Calculated properties

TiWB₂ [Pmc2₁], (010) slab, 9.0 Å film
functional: r²SCAN+SOC
surface energy σ: 4.13 J/m²

VO₂ [Cmcm], (110) slab, 9.3 Å film
functional: hybrid DFT (HSE06)
calculated bandgap: 1.65 eV
observed: bulk VO2 (phase not stated): optical gap = 0.6 eV (semiconducting low-temperature phase, approximate, gradual absorption edge, optical absorption)

YTaN₂O [Pnma], (100) slab, 11.4 Å film
functional: DFT (r2SCAN)
ionization energy: 5.63 eV

Hf₂Mo₃Ge₄ [P2₁/c]
functional: DFT (r2SCAN)
enthalpy of formation: -0.41 eV/atom

Hg₂SiTe₄ [I-42m], (101) slab, 11.1 Å film
functional: hybrid DFT (HSE06)
CBM depth below vacuum: 3.84 eV

Mg₃Cd₃S₅Se [Pm], silver at the magnesium position (Ag_{Mg}) (site 3 of 3), 1 in 6
functional: hybrid DFT (HSE06)
calculated largest energy gap near the Fermi level: 2.170 eV
calculated energy gap between occupied and unoccupied states: 0.059 eV
maximum spin magnetic moment on a single atom: 0.212 μB

HfAgGe₂ [P4/nmm], (100) slab, 5.8 Å film
functional: hybrid DFT (HSE06)
calculated bandgap: 0.00 eV

TiW2AlC2 [P63/mmc]
functional: DFT (r2SCAN)
lattice constant a: 2.982 Å
unit-cell parameter c: 18.86 Å

Ba₂CdB₂O₆, (100) thin film, about 8 Å thick, with Sr for the outermost Ba
functional: HSE12s
calculated bandgap: 4.44 eV

ThPd2Ge2 [I4/mmm]
functional: MACE-MPA-0 (machine-learned potential)
enthalpy of formation: -0.82 eV/atom

CdSiAs₂ [P-4m2], neutral missing cadmium atom (v_{Cd}), 32-atom cell, from the pure elements
functional: r²SCAN+SOC
remark: doubtful: it includes the strain energy of another functional's geometry
ΔEf: 1.01 eV

Gd₂GeO₅ [P2₁/c]
functional: OFR2
maximum spin magnetic moment on a single atom: 6.653 μB

EuCrO₃, (001) thin film, about 8 Å thick, with Se for the outermost O
functional: DFT (PBEsol)
WF: 5.50 eV

ZnGePAs [Cc], (010) slab, 15.7 Å film
functional: hybrid DFT (HSE06)
ionization energy: 5.56 eV

Co₉PdB₄P₂ [P1], close pair
functional: DFT (r2SCAN)
D(E) averaged from about 0.4 eV below to about 0.4 eV above EF: 0.554 states/eV per atom
spin polarization near EF: -36.08 %
total magnetic moment per cell: 19.82 μB
maximum spin magnetic moment on a single atom: 1.308 μB
E(pair) − E(isolated defects): -0.638 eV

KGaPo2 [I4/mcm]
functional: DFT (PBEsol)
remark: doubtful: the gap is so narrow that the bands may be crossed or inverted
calculated bandgap: 0.13 eV